Calculated properties

With HSE06-D3(BJ)//r2SCAN+rVV10, we obtain for the etch step (*O)3Si(OH) + HCl(g) + H2O(g) → (*O)3SiCl + H2O(g) + H2O(g) (HCl replacing OH, with H2O as the proton's relay) on amorphous SiO2 (4.1 OH/nm²) (at a site where one Si atom starts bonded to O at 1.59, O at 1.61, O at 1.64, O at 1.65 Å, 1.45 nm² cell) (remark: not checked against measurements; a proton is already shared or passed in the adsorbed state; one patch of a glass that a learned potential made; one site of one small amorphous model; the surface is metastable, as it has a lower form) a total co-adsorption energy of the two molecules in the initial state, negative for binding of -1.16 eV. With RPBE//r2SCAN+rVV10, we obtain for the reaction N-SiH2(NEt2)* + NH3 + NH3 → N-SiH2(NH2)* + HNEt2 + NH3 (co-reactant's ligand exchange; following N-H* + SiH2(NEt2)2 → N-SiH2(NEt2)* + HNEt2; the grafted Si is bonded to one NH of the surface) on (0001) face of β-Si3N4 bearing 6.0 NH2 and 6.0 NH per 100 Å² (1.50 nm² cell) (remark: not checked against measurements) an energy of co-adsorbing both molecules before reaction, negative if bound of -0.17 eV, an energy of reaction ΔE_r (reactants and products both separated) of -0.37 eV, a reaction energy from isolated reactants to adsorbed products (before desorption) of -0.22 eV and a ΔE_des of both gas products of -0.15 eV.